Crystal & Functional & Remark & Result \\
\hline
SrSi on 4H-SiC(000-1) & r2SCAN meta-GGA & - & interfacial energy γ 1.92 J/m² \\
CdS(110) [F-43m]/CdSe(110) [F-43m] heterojunction & r2SCAN+rVV10 & this method missed its lab check & Ec(CdS) - Ec(CdSe) 0.08 eV \\
Cr3Si(100) [Pm-3n] on a Lu2O3(100) [Ia-3] substrate & r2SCAN+rVV10 with HSE06 band edges & this method failed a lab check: a barrier's change between two metals on one substrate & electron barrier height 1.71 eV; hole barrier height 4.00 eV \\
K2Se3(100) [Cmc21]/Ba2TiO4(10-1) [P21/c] heterojunction & r2SCAN+rVV10 with HSE06 band edges & - & Ev(K2Se3) - Ev(Ba2TiO4) 1.87 eV; Ec(K2Se3) - Ec(Ba2TiO4) -2.41 eV \\
Pnnm NiSb2(101) on R3m RbIO3(11-20) & r2SCAN+rVV10 with HSE06 band edges & this method failed a lab check: a barrier's change between two metals on one substrate & electron barrier height 1.46 eV; hole barrier height 2.12 eV \\
Nb5B6(010) [Cmmm] grown on AuZn(110) [Pm-3m] & r2SCAN+rVV10 & - & W_sep 3.30 J/m²; shortest film–substrate distance 2.67 Å; work function difference (Nb5B6 minus AuZn) -0.93 eV \\
interface of Zn0.25Mg0.75S0.1875Se0.8125 with InP, strained to InP (110) & HSE06+SOC & - & Ev(Zn0.25Mg0.75S0.1875Se0.8125) - Ev(InP) -1.171 eV; computed band gap of Zn0.25Mg0.75S0.1875Se0.8125 3.107 eV; computed band gap of InP 1.384 eV \\
film of Ta2Se on InP(110) & r2SCAN with HSE06 band edges & this method failed its lab check & electron barrier height 0.23 eV; hole barrier height 1.10 eV \\